Simulation summary

Formula	Symmetry	Case	Method	Remark	Result
PtCuGaAs	P3m1, No. 156	(11-20)-oriented surface, 5.7 Å slab	DFT-PBE	-	N(E) within ~0.2 eV of E_F 0.315 states/eV per atom
PdPtGe	P1, No. 1	neutral Pt-on-Pd antisite (site 3 of 3), 27-atom supercell	DFT (r2SCAN)	-	N(E) within ~0.4 eV of E_F 0.212 states/eV per atom
wolframite-type indium niobate	-	-	DFT (r2SCAN)	-	formation energy from the elements -2.56 eV per atom
TiVO4	I-4m2, No. 119	-	MACE-MPA-0 (machine-learned potential)	-	average volume per atom 11.6 Å3/atom
hafnium monosilicide (HfSi)	P6_3/mmc, No. 194	-	DFT-PBE	-	N(E) within ~0.2 eV of E_F 0.325 states/eV per atom
ordered InSe0.75S0.25	C2/m, No. 12	-	HSE06@PBE	-	calculated minimum vertical band gap 1.179 eV
Sn2GeSiO8	Pmmm, No. 47	-	HSE06@PBE	-	calculated maximum gap around the Fermi energy 2.902 eV; calculated energy gap between occupied and unoccupied states 2.902 eV
PbCdTe2	R-3m, No. 166	(11-20)-oriented surface, 9.0 Å slab	r²SCAN+rVV10	-	VBM depth below vacuum 5.00 eV
ordered Sn0.5Ge0.5Se	R3m, No. 160	(11-20)-oriented surface, 6.2 Å slab	optB88-vdW	-	VBM depth below vacuum 4.94 eV
ordered Ga0.25Al0.75As	Amm2, No. 38	neutral As vacancy (next to 4 Al), 32-atom supercell	DFT-PBEsol	doubtful	net μ_spin per cell 0.444 Bohr magnetons; maximum local spin moment 0.040 Bohr magnetons
In4TeSeS2	R3m, No. 160	Sb-on-Te substitution, 1 of 4 replaced	PBE+D3(BJ)	doubtful: the moment doesn't fit the electron count, so bands are partly filled on this k-mesh	net μ_spin per cell 0.557 Bohr magnetons; maximum local spin moment 0.117 Bohr magnetons
ordered Mg0.5Hg0.5Te	R3m, No. 160	(11-20)-oriented surface, 9.2 Å slab	HSE06@PBE	-	electron affinity (EA) 3.81 eV
In2AlAs2Sb	P3m1, No. 156	(11-20)-oriented surface, 6.5 Å slab	hybrid DFT (HSE06)	-	electron affinity (EA) 4.46 eV
half-Heusler MgCuSn	-	(110)-oriented surface, 6.5 Å slab	DFT (LDA)	-	vacuum work function 4.40 eV
LiI	-	(110) film, about 10 Å thick	HSE03	-	calculated minimum vertical band gap 4.306 eV
Tl3InGa2C3	P-62m	(10-10) surface, 16.0 Å film	DFT-PBEsol	-	vacuum work function 3.79 eV